Calculated properties

α-aluminum oxide (space group No. 167), substitutional Y on the Al site complexed with substitutional Zr on the Al site, -1 charge state, S = 1, near-C1 symmetry; hybrid DFT (HSE06); N↑ − N↓ summed over all Al atoms: 0.06 electrons; N↑ − N↓ summed over all O atoms: 0.53 electrons; N↑ − N↓ summed over all Y atoms: 0.31 electrons; N↑ − N↓ summed over all Zr atoms: 1.10 electrons
w-aluminum nitride, substitutional Y on the Al site complexed with interstitial H, q = 0, S = 1/2, approximate Cs symmetry; PBEsol on HSE06 geometries (remark: this charge is never the stable one); N↑ − N↓ summed over all Al atoms: 0.08 electrons; N↑ − N↓ summed over all H atoms: 0.47 electrons; N↑ − N↓ summed over all N atoms: 0.43 electrons; N↑ − N↓ summed over all Y atoms: 0.02 electrons